Relaxed structures from a DFT study of Zn on Al's site in Al4Sb3As (P-43m)

They can include metastable forms and reference structures, such as a clean host or a free molecule. Learned potentials proposed many of the starting structures, and made any amorphous part.

A periodic cell (Al23As6Sb18Zn, charge +1), relaxed in DD-RSH-CAM with forces of up to 0.13 eV/Å left:
48
Lattice="-6.0351 -6.0351 6.0351 -6.0351 6.0351 6.0351 -6.0351 0 -12.0703" pbc="T T T"
Sb -9.033 -0.013 -9.033
Al -7.498 1.466 -7.454
Al -10.619 -1.471 -7.431
Sb -8.964 -3.09 -5.992
As -12.067 -0.012 -6.018
As -6.049 0.042 -6.016
Sb -9.091 3.03 -6.037
Zn -10.758 -4.608 -4.696
Al -13.482 -1.483 -4.567
Al -7.465 -1.425 -4.592
Al -10.619 1.444 -4.584
Al -4.586 1.484 -4.588
Sb -12.041 -3.057 -2.959
Sb -6.021 -3.004 -3.023
Sb -15.074 -0.021 -3.006
Sb -9.054 -0.006 -3.024
Sb -3.046 0.006 -3.036
Sb -12.075 3.027 -3.045
Al -13.473 1.427 -1.464
Al -7.483 1.453 -1.458
Al -10.701 4.642 -1.46
Al -10.606 -1.452 -1.44
Al -4.586 -1.432 -1.444
Sb -9.036 -2.998 0.019
As -12.031 0.012 -0.014
As -6.032 0.006 -0.001
Sb -9.053 3.055 -0.036
Al -1.47 -1.453 1.418
Al -13.515 -1.423 1.378
Al -10.617 1.466 1.447
Al -7.484 4.606 1.445
Al -7.458 -1.443 1.469
Al -4.568 1.435 1.45
Sb -12.085 -2.978 3.023
Sb -9.05 0.007 3.004
Sb -6.044 2.993 2.981
Sb -6.032 -3.028 3.051
Sb -15.01 0.005 3.072
Al -7.507 -4.613 4.571
Al -10.605 -1.436 4.599
Al -7.478 1.442 4.585
Al -13.474 1.498 4.629
Al -4.619 4.569 4.554
Sb -9.037 -3.018 6.032
Sb -9.071 2.987 6.033
As -6.092 5.965 5.971
As -12.054 0.002 6.052
Al -10.613 1.448 7.51
